Computed values

| compound | symmetry | system | theory | result |
|---|---|---|---|---|
| Fe3Rh2Pt3 | #71 | - | r2SCAN + spin-orbit coupling | orbital magnetic moment of rhodium with spins along the a axis 0.033 μB; orbital moment μ_L of Rh for spins parallel to the c axis 0.049 μB |
| AgAuI6 | P-1 | 197Au Mössbauer spectrum | r2SCAN+rVV10 | Mössbauer quadrupole splitting of gold 0.89 mm/s; electric field gradient V_zz at Au 8.14 ×10²¹ V/m²; EFG asymmetry parameter η at the Au site 0.42 |